First-principles data

With transition-state theory on ωB97M-V//r2SCAN+rVV10 (no better than guessing on published processes), we obtain for the initial uptake of Si2Cl6 after the inhibitor (dimethylamino)trimethylsilane (100 Pa; a full layer wherever it stays) on Si(100)-(2×1), with one H on each dimer atom versus methylated amorphous SiO2 (a model of SiOCH), with 2.8 Si-CH3 and 1.4 OH per nm² (precursor at 10 Pa) (remark: r2SCAN+rVV10 missed its lab check on sticking probabilities; first steps on ideal surfaces, not a film's selectivity; one patch of a glass that a learned potential made; the limits are for a further step that takes 1 s or no time; the slab may have a lower form; this approach missed its lab check on selectivity; uptake on SiOCH may be too low) a lower limit of log10 of the uptake rate on H-terminated Si over that on SiOCH (250 °C) of -5.1, a lower limit of log10 of the uptake rate on H-terminated Si over that on SiOCH (400 °C) of -3.7, a lower limit of log10 of the uptake rate on H-terminated Si over that on SiOCH (550 °C) of -2.9, a upper limit of log10 of the uptake rate on H-terminated Si over that on SiOCH (250 °C) of -1.8, a upper limit of log10 of the uptake rate on H-terminated Si over that on SiOCH (400 °C) of -1.1 and a upper limit of log10 of the uptake rate on H-terminated Si over that on SiOCH (550 °C) of -0.7.